Simulation summary

Si(100)-(2×1):Cl with one Cl per dimer atom, etch step (*Ge)(*Si)(*SiCl)SiCl + HCl(g) → (*Si)(*SiCl)SiCl2 + *GeH (HCl breaking the Si-Ge back bond; Ge in place of one of the site's Si neighbours), in-plane cell area of 1.18 nm² by r²SCAN+rVV10 => length of the new Si-Cl bond in the product 2.06 Å, length of the new Ge-H bond in the product 1.55 Å